DFT results

compound & system & method & remark & result \\
\hline
In-Ga-Zn oxide (amorphous, 3:1:2 metal atomic ratio) & O atom (neighbours In at 2.08 Å (which has 4 O), In at 2.17 Å (5 O), In at 2.33 Å (6 O), In at 2.35 Å (5 O); 2.71 Å from the defect) at an O vacancy holding one H (charge +1; as H on metal; the missing O was bonded to 3 In and 1 Ga; nearest metals In at 2.0 Å, In at 2.2 Å, In at 2.3 Å, Ga at 2.8 Å and Zn at 3.2 Å) & LAK ΔSCF on r2SCAN geometries & not checked against measurements; a learned potential made the glass; without the cell's charged background, about 0.2 eV higher per unit of positive charge & O 1s BE shift vs. mean O BE of the defect-free film -0.02 eV \\
α-quartz silica & N_O-Ge_Si pair, charge +1, spin 1, about C1 symmetry, nucleus: O with 2 Si at 1.58 to 1.64 Å, 2.67 Å from the atom with the most spin & r2SCAN on HSE06 geometries & in a test radical the isotropic part was over 25% off the all-electron value & a_iso(¹⁷O) -1.10 MHz; oxygen-17 anisotropic hyperfine constant b, defined by A∥ = a + 2b -3.16 MHz \\
gas-phase reaction GeCl3(OiPr) → GeCl2(OiPr) + Cl & - & ωB97M-V//PBE0-D3(BJ) & - & BDE_298 377.2 kJ mol⁻¹; Gibbs free energy change of the reaction at 298 K and 1 bar 333 kJ mol⁻¹; Gibbs free energy change of the reaction at 500 K and 1 bar 303 kJ mol⁻¹; Gibbs free energy change of the reaction at 700 K and 1 bar 273 kJ mol⁻¹ \\
free-standing ZrO₂ slab (parent phase: monoclinic P21/c, orientation: (1̄11), cation layers: 2) & pristine surface & r2SCAN+rVV10 & the same calculation in HSE06 missed its lab check; the k-mesh can miss a band edge & ionization energy (IE) from the bulk VBM to the mean vacuum level of the two faces 6.97 eV \\
pristine MgO(100) & C atom (in C5H7O2; bonded to O and 2 C; one of 2 alike) of reacted acetylacetone (enol) (split into C5H7O2 (on Mg) and H (on O)), adsorbate coverage of 0.71 per nm² & r2SCAN on r2SCAN+rVV10 geometries & other products may be lower & Bader charge on C in the ground state 0.74 e \\
gaseous GeBrI3⁻ & doublet, anion of: bromotriiodogermane & ωB97X-D3(BJ) & - & lowest Hirshfeld spin population (Nα − Nβ) on one I atom 0.23; highest Hirshfeld spin population among the iodine atoms 0.25 \\
monoclinic hafnium oxide & N_O, on O bonded to 3 Hf at 2.08 Å on average, magnetization 1 μB per cell at charge +6 and 0 μB per cell at charge +5, not the lowest-energy form at charge +5 & HISS & it has rearranged away from the named sites; an unsure charge correction & generalized coordinate change ΔQ, charge states +6/+5 3.64 amu^½ Å; maximum ionic displacement between the +6 and +5 charge states 0.42 Å \\
In-Ga-Zn oxide (amorphous, 2:1:2 metal atomic ratio) & O atom (bonded to 2 In and 2 Zn; 3.76 Å from the defect) at interstitial H (charge +1; as a hydroxyl; nearest metals Ga at 2.3 Å, Ga at 2.5 Å, Zn at 2.7 Å, Ga at 3.3 Å and In at 3.3 Å) & LAK on r2SCAN geometries & such values missed their lab check; a learned potential made the glass; includes a lasting rearrangement of the glass & C_Q (e²qQ/h) of ¹⁷O 1.85 MHz \\